DFT results

- Rh5Zn4Si [P4/mmm], (101) surface, 5.8 Å film: DFT (r2SCAN) DOS within ~0.2 eV of E_F 0.750 states/eV per atom